DFT results

We ran HSE12s on SrAgAl in P-62m and found that its atomic volume is 25.5 A^3/atom.